Simulation summary

We ran r2SCAN+rVV10 on BaCuBiSb in P4/nmm, No. 129 and found that its magnitude of e²qQ/h at the Cu site is 3.48 MHz, its highest Cu NQR frequency is 1.74 MHz, its main component V<sub>zz</sub> of the EFG tensor at Bi is -93.9 ×10²¹ V/m², its EFG asymmetry parameter η at the Bi site is 0.00, its magnitude of e²qQ/h at the Bi site is 959 MHz and its highest Bi NQR frequency is 160 MHz.
We ran r2SCAN+rVV10 on RbTcO2F4 in P-421m and found that its magnitude of e²qQ/h at the Tc site is 34.5 MHz, its highest Tc NQR frequency is 5.45 MHz, its main component V<sub>zz</sub> of the EFG tensor at O is 8.53 ×10²¹ V/m², its EFG asymmetry parameter η at the O site is 0.36, its magnitude of e²qQ/h at the O site is 5.28 MHz and its highest O NQR frequency is 1.54 MHz.
We ran r2SCAN on RbLiBeH<sub>4</sub> in P2<sub>1</sub>/m, No. 11 and found that its magnitude of e²qQ/h at the Li site is 0.090 MHz, its highest Li NQR frequency is 0.047 MHz, its main component V<sub>zz</sub> of the EFG tensor at Be is -0.193 ×10²¹ V/m², its EFG asymmetry parameter η at the Be site is 0.94, its magnitude of e²qQ/h at the Be site is 0.247 MHz and its highest Be NQR frequency is 0.141 MHz.
We ran r2SCAN on CaTa<sub>2</sub>O<sub>3</sub>(PO<sub>4</sub>)<sub>2</sub> in C2/c, No. 15 and found that its magnitude of e²qQ/h at the Ta site is 824 MHz, its highest Ta NQR frequency is 165 MHz, its main component V<sub>zz</sub> of the EFG tensor at P is -2.24 ×10²¹ V/m² and its EFG asymmetry parameter η at the P site is 0.36.